Crystal  Space group  Case  Method  Remark  ²⁷Al C_Q [MHz]  Integrated spin magnetization in the atom's Voronoi volume [electrons]
wurtzite AlN  P63mc  vacancy of N next to interstitial H, charge -1, spin 1/2, about C1 symmetry, nucleus: Al with 3 N at 1.90 to 1.94 Å, 3.07 Å from the atom with the most spin  PBEsol on HSE06 geometries  -  3.60  0.158
alpha-Al2O3  R-3c  C on Al's site next to a vacancy of Al, charge 0, spin 1, about C1 symmetry, nucleus: Al with 6 O at 1.81 to 2.05 Å, 4.23 Å from the atom with the most spin  PBEsol on HSE06 geometries  the ground state is unsure  5.60  -0.004